Simulation summary

compound  symmetry  system  method  result  experimental value
Sn4Ge7Si  P3m1, #156  +1.6% biaxial strain in the (0001) plane, other dimensions held  DFT (LDA)  mean distance to the nearest neighbour 2.541 Å; shortest distance from Sn to its first shell of neighbours 2.596 Å; longest distance from Sn to its first shell of neighbours 2.725 Å  -
ordered Sc0.25Al0.25Ga0.5N  R3m, #160  +1.6% biaxial strain in the (0001) plane, other dimensions held  DFT-PBE  mean distance to the nearest neighbour 2.149 Å; shortest distance from Al to its first shell of neighbours 2.114 Å; longest distance from Al to its first shell of neighbours 2.122 Å  -
ZrBr4 (zirconium bromide)  P2/c, #13  +3% biaxial strain in the (001) plane, other dimensions held  r2SCAN+D3(BJ)  mean distance to the nearest neighbour 2.553 Å; shortest distance from Br to its first shell of neighbours 2.482 Å; longest distance from Br to its first shell of neighbours 2.836 Å  -
ZnSe (zinc selenide)  F-43m, #216  on the lattice of ZnS  DFT-PBEsol  mean distance to the nearest neighbour 2.319 Å; mean distance from the Se site to its 4 nearest neighbours 2.319 Å  -
ordered Hf0.5Zr0.5  P-6m2, #187  +3% biaxial strain in the (0001) plane, other dimensions held  DFT-PBEsol  mean distance to the nearest neighbour 3.156 Å; shortest distance from Zr to its first shell of neighbours 3.156 Å; longest distance from Zr to its first shell of neighbours 3.263 Å  -
ordered Ga0.5Al0.5P  P-4m2, #115  +1.6% uniaxial strain along [100], other dimensions held  DFT-PBE  mean distance to the nearest neighbour 2.391 Å; shortest distance from Al to its first shell of neighbours 2.386 Å; longest distance from Al to its first shell of neighbours 2.398 Å  -
La2PbHfO6 (lanthanum lead hafnium oxide)  R-3, #148  +3% biaxial strain in the (0001) plane, other dimensions held  DFT-PBE  mean distance to the nearest neighbour 2.240 Å; shortest distance from O to its first shell of neighbours 2.127 Å; longest distance from O to its first shell of neighbours 2.127 Å  -
Co  Fm-3m, #225  -  DFT-PBE  mean distance to the nearest neighbour 2.488 Å; lattice constant a 3.519 Å; mean distance from the Co site to its 12 nearest neighbours 2.488 Å  a = 3.554 Å (fcc, X-ray diffraction)
In2AlAs2Sb  P3m1, #156  -2.4% biaxial strain in the (0001) plane, other dimensions held  DFT-PBEsol  mean distance to the nearest neighbour 2.549 Å; shortest distance from Sb to its first shell of neighbours 2.703 Å; longest distance from Sb to its first shell of neighbours 2.769 Å  -
CdSnO2 (cadmium tin oxide)  P4mm, #99  on the lattice of ZnSnO2  PBE+D3(BJ)  mean distance to the nearest neighbour 2.195 Å; mean distance from the Cd site to its 4 nearest neighbours 2.231 Å  -
Bi-IV  Cmce  +1.6% biaxial strain in the (001) plane, other dimensions held  DFT-PBEsol  mean distance to the nearest neighbour 3.302 Å; shortest distance from Bi to its first shell of neighbours 3.274 Å; longest distance from Bi to its first shell of neighbours 3.782 Å  -
HfTa2NbN4 (hafnium tantalum niobium nitride)  P-6m2, #187  +3.6% biaxial strain in the (0001) plane, other dimensions held  DFT-PBEsol  mean distance to the nearest neighbour 2.243 Å; shortest distance from N to its first shell of neighbours 2.223 Å; longest distance from N to its first shell of neighbours 2.287 Å  -